{"formula": "RhS2", "sg": "Pa-3", "xc": "r2SCAN", "states at the Fermi level per eV per atom of its element (Rh 4d)": 0.90, "states at the Fermi level per eV per atom of its element (S 3p)": 0.27}